formula & space group & system & functional & remark & result & experiment \\
\hline
CdAl5 & P-1 & - & MS-B86bl & - & volume per atom 17.5 Å^3/atom & - \\
hexagonal Mg3Rh2PtIn3 & #189 & - & MS2 & - & DOS within ~0.2 eV of E_F 0.440 states/eV per atom & - \\
CaHfAu2 & P4/mmm & - & GGA-PBEsol & - & Debye temperature derived from elastic moduli 197.2 K & - \\
rhombohedral Sc2S3 (scandium(III) sulfide) & #148 & at 2 GPa & HSE & - & theoretical E_g^dir 2.775 eV & Sc2S3 (Fddd) at ambient pressure: band gap = 2.78 eV \\
cubic CsRbV2N4 & #216 & - & rev-vdW-DF2 & - & heat of formation -0.90 eV/atom & - \\
trigonal Y2ZrAg3 & #164 & - & GGA-PBEsol & - & DOS within ~0.2 eV of E_F 1.200 states/eV per atom; Hill shear modulus 21.30 GPa; VRH Young's modulus 59.06 GPa; elastic stiffness constant C11 127.9 GPa; elastic stiffness constant C12 71.09 GPa; elastic stiffness constant C13 62.30 GPa & - \\
monoclinic SnBrI & #12 & - & rVV10 & - & lowest q = 0 optical phonon frequency ν_opt (minus sign if imaginary) 27.07 cm⁻¹ & - \\
hexagonal TiNiGe & #189 & on the lattice of TiPdGe & GGA-PBEsol & doubtful & phonon contribution to the basal-plane electrical resistivity at 300 K 366.9 μΩ-cm; ρ_c (phonon-limited, 300 K) 168.6 μΩ-cm; λ_ep 0.747; electronic mean free path ℓ at 300 K 2.011 nm & - \\
V2Pd5Rh & I4/mmm & - & GGA-PBEsol & - & DOS within ~0.2 eV of E_F 1.125 states/eV per atom; degree of spin polarisation around E_F 74.14 %; Hill shear modulus 103.5 GPa; VRH Young's modulus 269.2 GPa; elastic stiffness constant C11 391.4 GPa; elastic stiffness constant C12 111.2 GPa & - \\
C11b TaNi2 & - & - & PBEsol+DMFT & - & largest local d moment surviving at long times in the paramagnet 0.039 μB; maximum instantaneous local moment of a d shell 1.039 μB; mass enhancement m*/m 1.156 & - \\
trigonal Mg2CdHgTe4 & #156 & -1% biaxial strain in the (0001) plane & HSE & - & unit cell dimension a 4.564 Å; cell parameter along the c axis 15.15 Å; ρ_calc 5.299 g cm⁻³; average nearest-neighbor distance ⟨d_NN⟩ 2.805 Å; minimum first-shell distance around Te 2.792 Å; longest Te bond length in the first coordination shell 2.844 Å & - \\
cubic ordered Mo0.75W0.25 & #223 & - & HSE & - & DOS within ~0.2 eV of E_F 0.460 states/eV per atom & - \\